First-principles data

We ran r2SCAN meta-GGA on Sn on the Hf site in non-crystalline Hf₃₃.₃₃O₆₆.₆₇ (mean over sites, Fermi level at the valence band's top, against grey Sn and hcp Hf) (remark: the same calculation in HSE06 failed its lab check; a learned potential made the glass) and found that its formation energy in charge state +1 is 5.83 eV, its formation energy in charge state 0 is 6.05 eV, its formation energy in charge state -1 is 9.65 eV and its formation energy in charge state -2 is 12.01 eV.